Calculated properties

Y4Ir7Pb6 [Im-3m] by DFT (LDA) (remark: doubtful: it includes the strain energy of another functional's geometry) → E_f -0.35 eV atom⁻¹
CoRuBaO₆ [P3̄1m, #162] by DFT-r2SCAN (remark: doubtful: it includes the strain energy of another functional's geometry) → E_f -1.51 eV atom⁻¹
La5SeP4 [R-3m] by PET-MAD-S 1.6 (machine-learned potential) → E_f -1.96 eV atom⁻¹
CuClI [P2₁/m, #11] by DFT (LDA) (remark: doubtful: it includes the strain energy of another functional's geometry) → E_f -0.51 eV atom⁻¹
Al₆RhIrNb₄ [P3̄m1, #164] by DFT-PBEsol → E_f -0.60 eV atom⁻¹
BiIn₂LaSe₄ [P2/m, #10] by SOGGA → E_f -0.78 eV atom⁻¹
Sn₄CuNi₂ [R3̄m, #166] by AM05 → E_f -0.10 eV atom⁻¹
PdAgPt₄Ge₂ [Cm, #8] by OFR2 (remark: doubtful: it includes the strain energy of another functional's geometry) → E_f -0.25 eV atom⁻¹
BaGa4O7 [Pmn21] by DFT (LDA) (remark: doubtful: it includes the strain energy of another functional's geometry) → E_f -2.23 eV atom⁻¹
Ga₅Fe [I4/mcm, #140] by DFT (LDA) (remark: doubtful: it includes the strain energy of another functional's geometry) → E_f -0.13 eV atom⁻¹
Sn₃Ag₅ [C2/m, #12] by DFT-r2SCAN → E_f 0.12 eV atom⁻¹
Al₁₂Pt₃Co [P4/mmm, #123] by TM (remark: doubtful: it includes the strain energy of another functional's geometry) → E_f -0.38 eV atom⁻¹
TiPtSe2Te2 [P3m1] by MS-B86bl (remark: doubtful: it includes the strain energy of another functional's geometry) → E_f -0.62 eV atom⁻¹
AlCu₂Co₂Ni [Imm2, #44] by PET-OMat-S (machine-learned potential) → E_f 0.00 eV atom⁻¹
Ni8AgAu [P2/m] by DFT-r2SCAN → E_f 0.18 eV atom⁻¹
InAg₆Cu₂ [Immm, #71] by DFT-PBEsol → E_f 0.04 eV atom⁻¹
Ag₂YbLiP₂ [P3̄m1, #164] by DFT-r2SCAN → E_f -0.65 eV atom⁻¹
Ga₂MoNb₂ [P4/mbm, #127] by PET-OMAD-S (machine-learned potential) → E_f -0.28 eV atom⁻¹
PtIr₃Ba₂ [C2/m, #12] by PET-OMat-S (machine-learned potential) → E_f -0.19 eV atom⁻¹
Pb₄ZnSe₅ [R3̄m, #166] by DFT-PBEsol → E_f -0.48 eV atom⁻¹
Co₇V [P6̄m2, #187] by DFT-PBEsol (remark: doubtful) → E_f -0.07 eV atom⁻¹
Sn₂Ti₃Hf [P3̄m1, #164] by SCAN (remark: doubtful: it includes the strain energy of another functional's geometry) → E_f -0.36 eV atom⁻¹
NbZr₄C₃N₂ [R3̄m, #166] by SevenNet-0 (machine-learned potential) → E_f -1.19 eV atom⁻¹
In₂GeCl₆ [P3̄m1, #164] by rev-vdW-DF2 → E_f -0.97 eV atom⁻¹